{"compound": "87R-SiC", "system": "+1.6% (0001) biaxial strain", "method": "GFN1-xTB (tight binding)", "remark": "doubtful: the result may have an error that comes from the set-up or the analysis", "directionally averaged hole effective mass (harmonic mean) [m₀]": 0.876, "lab value": "unstrained SiC (alpha, wurtzite, P63mc): hole mass = 1 m_e (300 K)"}
{"compound": "Sr₂CdZnO₂Se₂", "space_group": "P3m1, #156", "method": "r²SCAN", "directionally averaged hole effective mass (harmonic mean) [m₀]": 0.484, "G_Hill [GPa]": 27.57, "Hill-averaged Young's modulus [GPa]": 71.69, "elastic modulus C11 [GPa]": 103.2, "elastic modulus C12 [GPa]": 47.63}
{"compound": "Na₂Ga₂SeTe₃", "space_group": "Fmm2, #42", "method": "DFT-LDA", "remark": "doubtful: the gap is so narrow that the bands may be inverted", "directionally averaged hole effective mass (harmonic mean) [m₀]": 0.472}
{"compound": "thortveitite (Sc₂Si₂O₇)", "system": "at 2.5 GPa", "method": "GGA-PBEsol", "remark": "doubtful", "directionally averaged hole effective mass (harmonic mean) [m₀]": 3.003}
{"compound": "CsKNa₂Mg₄Bi₄", "space_group": "I4mm, #107", "method": "TASK", "directionally averaged hole effective mass (harmonic mean) [m₀]": 0.542}
{"compound": "SrCa₃SiGe", "space_group": "P1, #1", "method": "r²SCAN", "directionally averaged hole effective mass (harmonic mean) [m₀]": 0.469, "ΔE vs. Pm order [meV/atom]": -0.225}
{"compound": "La4PtO8", "space_group": "Cmmm", "system": "at 6 GPa", "method": "r²SCAN", "remark": "doubtful: two programs disagree under PBEsol", "directionally averaged hole effective mass (harmonic mean) [m₀]": 8.064}
{"compound": "BaSrTiSe4", "space_group": "P21/m", "method": "LAK", "remark": "doubtful", "directionally averaged hole effective mass (harmonic mean) [m₀]": 0.881}